First-principles data

WC run on NiSn2 (No. 58) finished: density of states within about 0.2 eV of the Fermi level = 0.428 states/eV per atom
DFT-PBEsol run on Zr4SiC2S (No. 187) finished: density of states within about 0.2 eV of the Fermi level = 0.335 states/eV per atom, shear modulus (Hill average) = 112.0 GPa, Young's modulus (Hill average) = 275.5 GPa, elastic constant C11 = 292.8 GPa, elastic constant C12 = 96.72 GPa, elastic constant C13 = 110.5 GPa
r²SCAN+D3(BJ) run on lithium zinc bromide (No. 111) finished: computed band gap = 4.28 eV
PET-OMAD-S (machine-learned potential) run on Zr2SiN (No. 166) (remark: without LO-TO splitting) finished: highest zone-center phonon = 524 cm-1